DFT results

Q: What does r2SCAN give for the coherent twin boundary with (10-12) as the twin plane in hexagonal zinc metal [P6_3/mmc] (remark: rough)?
A: The excess volume per unit fault area, ΔV/A is -0.07 Å.

Task: estimate the r2SCAN result for substitutional Cl on the O site complexed with the Zr vacancy in monoclinic zirconium(IV) oxide [P2_1/c] (charge -3, on the O site with 3 Zr at 2.05 to 2.16 Å, atom: Zr with 6 O at 2.06 to 2.26 Å and 1 Cl at 2.59 Å, 2.6 Å from the defect).
Answer: ground-state q_Bader(Zr) 2.61 e and shift in the QTAIM atomic charge of Zr from its value in the defect-free crystal -0.05 e

Q: What does r²SCAN + Boltzmann transport with a constant mean free path give for Nb5B6 [Cmmm] (r2SCAN structure, axes a < c < b) (remark: this method missed its lab check)?
A: The ordinary Hall coefficient R0 at 295 K in a weak field parallel to a (negative for electron-like carriers) is -5.04 ×10⁻¹⁰ m³/C, the low-field Hall coefficient R0 for H ∥ b at T = 295 K is -2.62 ×10⁻¹⁰ m³/C, the normal Hall coefficient at 295 K in a weak magnetic field parallel to c (negative for n-type conduction) is -0.971 ×10⁻¹⁰ m³/C and the ordinary RH at 295 K (low-field limit, directional average, negative if electron-like) is -2.88 ×10⁻¹⁰ m³/C.

Q: What does HSE06 give for an added P atom (bonded to 3 Si at 2.29 to 2.35 Å; 0.5 Å into the Si from the interface) at a Si dangling bond (backed by three Si) with P in place of the Si (charge 0; 0.5 Å into the Si from the interface) in a stack of HfO2 on (001) silicon (remark: one small model of the interface)?
A: The IAO partial charge on P in the ground state is -0.29 e.

Q: What does r²SCAN-D4//ωB97X-D3(BJ) give for the product complex of the gas-phase silylation Nb(N(CH3)2)5 + SiH4 → Nb(N(CH3)2)4(SiH3) + HN(CH3)2 (spin multiplicity 1) (remark: not checked against measurements)?
A: The relative enthalpy at 298 K (vs. separated reactants) is 28.6 kJ mol⁻¹.

Q: What does rev-vdW-DF2//r²SCAN+rVV10 give for the Al(110) surface carrying 4.4 adsorbed oxygen atoms per nm², with no termination before adsorption (cell area 0.90 nm²) (remark: a rebuilt layer, which a real surface needn't reach; r2SCAN+rVV10 missed its lab check on level shifts)?
A: The WF is 4.28 eV and the work function shift with respect to the unmodified surface is 0.02 eV.

Task: estimate the rev-vdW-DF2 result for Al/Ir-terminated IrAl(110) with adsorbed CH3N.
Answer: net atoms-in-molecules (AIM) charge of the adsorbate -0.91 e, adsorption-induced work function change at a coverage of one adsorbate per 1.02 nm² -0.38 eV and highest unscaled harmonic adsorbate frequency ω_max 2976 cm⁻¹

Q: What does r²SCAN-D4//ωB97X-D3(BJ) give for the gas-phase dissociative electron attachment e⁻ + GaMe2(AsH3) → GaMe2⁻ + AsH3 (remark: not checked against measurements)?
A: The thermodynamic energy threshold E_thr at 0 K is -0.61 eV.